Calculated properties

tetragonal YAgO (space group #129) / HSE / computed bandgap energy: 0.00 eV
tetragonal ordered Zr2.5Ti0.5Ir (space group #115) / r²SCAN / theoretical density: 9.670 g/cc / mean nearest-neighbour (NN) spacing: 2.720 Å / lattice parameter a: 5.401 Å / c-axis length: 5.230 Å / mean interatomic distance between titanium and its 14 nearest neighbouring atoms: 3.105 Å / mean interatomic distance between zirconium and its 14 nearest neighbouring atoms: 3.106 Å
trigonal ordered HfSnS1.5Se2.5 (space group #156), Bi_{Se} defect (site 3 of 5), 1 in every 15 substituted / r²SCAN (remark: doubtful: the moment doesn't fit the electron count, so bands are partly filled on this k-mesh) / computed energy separation between the highest filled and lowest empty states: 0.000 eV
rhombohedral KNbO3 (space group R3m) / GGA-PBEsol / theoretical density: 4.659 g/cc / mean nearest-neighbour (NN) spacing: 2.073 Å / lattice parameter a: 5.657 Å / c-axis length: 6.946 Å / mean interatomic distance between potassium and its 6 nearest neighbouring atoms: 2.792 Å [observed: KNbO3 (orthorhombic, Amm2): density = 4.617 g/cm³]